First-principles data

Task: estimate the DFT-r2SCAN result for KBiW2O8 [C2/c, monoclinic].
Answer: mh* (∥ b) 0.75 m_e, mh* (3° from c) 0.97 m_e and hole effective mass mh* at 3° from the (100) normal 4.8 m_e

Q: What does DFT-r2SCAN give for NaGaGe [P63/mmc]?
A: The effective mass of holes in the a–b plane is 0.25 m_e and the c-axis hole effective mass is 1.4 m_e.

Task: estimate the r2SCAN+rVV10 result for IrSBr [Pmmn, orthorhombic].
Answer: mh* (∥ b) 0.072 m_e, c-axis hole effective mass 1.1 m_e and hole effective mass along the a axis 1.3 m_e

Task: estimate the r2SCAN+rVV10 result for CdZn3Se4 [Amm2].
Answer: hole effective mass along the a axis 0.32 m_e, c-axis hole effective mass 0.79 m_e and mh* (∥ b) 2.0 m_e

Task: estimate the DFT-r2SCAN result for CaSeO3 [P21/c].
Answer: hole effective mass along the a axis 2.2 m_e, hole effective mass perpendicular to the ab plane 8.0 m_e and mh* (∥ b) 12 m_e

Q: What does r2SCAN+rVV10 give for C10H5BrCl2N2 [P2_1, monoclinic]?
A: The mh* (∥ b) is 1.9 m_e and the hole effective mass along the a axis is 6.2 m_e.

Q: What does r2SCAN+rVV10 give for C13H14O3S [P-1, triclinic]?
A: The hole effective mass at 16° from [1−10] is 14 m_e and the hole effective mass at 9° from [10−1] is 30 m_e.

Task: estimate the DFT-r2SCAN result for CdPdF4 [I4/mcm, tetragonal].
Answer: effective mass of holes in the a–b plane 21 m_e and c-axis hole effective mass 6.0 m_e

Q: What does r2SCAN+rVV10 give for As2Te2S [P-1]?
A: The hole effective mass at 9° from [1−10] is 0.39 m_e, the hole effective mass at 17° from [110] is 0.89 m_e and the valence-band hole effective mass at an angle of 10° to the reciprocal axis c* is 3.7 m_e.

Q: What does r2SCAN+rVV10 give for Pm6US12 [R-3, rhombohedral]?
A: The effective mass of holes in the a–b plane is 3.1 m_e and the c-axis hole effective mass is 6.8 m_e.

Task: estimate the DFT-r2SCAN result for PbCdOCl2 [P2_1/c, monoclinic].
Answer: mh* (∥ b) 1.9 m_e, hole effective mass mh* at 2° from the (100) normal 3.9 m_e and mh* (2° from c) 6.8 m_e

Q: What does DFT-r2SCAN give for Cu7P12S9Br7 [P6_3mc, hexagonal]?
A: The effective mass of holes in the a–b plane is 5.4 m_e and the c-axis hole effective mass is 1.7 m_e.